Computed values

Task: estimate the r²SCAN result for Ti4GaSn in C2/m.
Answer: distance between nearest titanium atoms 2.78 angstrom, closest Ti–Ga contact distance 2.79 angstrom and closest Ti–Sn contact distance 2.87 angstrom

Q: What does r²SCAN+rVV10 give for BaSrOTe in Cmcm?
A: The closest Sr–O contact distance is 2.41 angstrom, the closest Ba–O contact distance is 2.54 angstrom and the closest Sr–Te contact distance is 3.40 angstrom.

Q: What does r²SCAN give for CoNi3Ge2 in P-1?
A: The closest Ni–Ge contact distance is 2.33 angstrom and the distance between nearest cobalt atoms is 2.34 angstrom.

Q: What does r²SCAN give for HfFeCoIn in F-43m?
A: The closest Fe–In contact distance is 2.72 angstrom, the closest Hf–Co contact distance is 2.72 angstrom and the closest Hf–Fe contact distance is 2.72 angstrom.

Q: What does r²SCAN give for PtBiSb in P2_13?
A: The closest Pt–Sb contact distance is 2.69 angstrom and the closest Pt–Bi contact distance is 2.81 angstrom.

Task: estimate the r²SCAN+U result for CuTi(PO4)2 in P1.
Answer: closest P–O contact distance 1.48 angstrom, closest Ti–O contact distance 1.85 angstrom and closest Cu–O contact distance 1.90 angstrom

Task: estimate the r²SCAN result for Sc3Ir4P4 in Immm.
Answer: closest Ir–P contact distance 2.28 angstrom and closest Sc–P contact distance 2.78 angstrom

Q: What does r²SCAN give for La2Ru2B2C in C2/m?
A: The closest Ru–C contact distance is 1.90 angstrom, the closest Ru–B contact distance is 2.10 angstrom and the closest La–C contact distance is 2.69 angstrom.

Task: estimate the r²SCAN result for RuAuZn2 in P4/mmm.
Answer: closest Au–Zn contact distance 2.66 angstrom and closest Ru–Zn contact distance 2.66 angstrom

Q: What does r²SCAN give for La2NiIrGa in P4/nmm?
A: The closest Ni–Ga contact distance is 2.40 angstrom and the closest La–Ir contact distance is 2.73 angstrom.

Task: estimate the r²SCAN result for Np2Se in P-3m1.
Answer: distance between nearest neptunium atoms 2.46 angstrom and closest Np–Se contact distance 2.90 angstrom

Task: estimate the r²SCAN result for Zr3TiC2Sb2 in P3m1.
Answer: closest Ti–C contact distance 2.23 angstrom, closest Zr–C contact distance 2.32 angstrom, closest Ti–Sb contact distance 2.87 angstrom and closest Zr–Sb contact distance 3.02 angstrom

Q: What does r²SCAN give for Nd11Ni4In9 in Cmmm?
A: The closest Nd–Ni contact distance is 2.82 angstrom, the closest Ni–In contact distance is 2.98 angstrom and the closest Nd–In contact distance is 3.24 angstrom.

Q: What does r²SCAN give for Mg11Ni4Sn9 in Cmmm?
A: The closest Ni–Sn contact distance is 2.54 angstrom, the closest Mg–Ni contact distance is 2.66 angstrom, the closest Mg–Sn contact distance is 2.94 angstrom and the distance between nearest magnesium atoms is 3.00 angstrom.

Q: What does r²SCAN+U give for EuCu3Fe4O12 in Im-3?
A: The closest Cu–O contact distance is 1.87 angstrom, the closest Fe–O contact distance is 2.00 angstrom and the closest Eu–O contact distance is 2.60 angstrom.

Q: What does r²SCAN give for MgMnSe2 in R-3m?
A: The closest Mn–Se contact distance is 2.73 angstrom and the closest Mg–Se contact distance is 2.74 angstrom.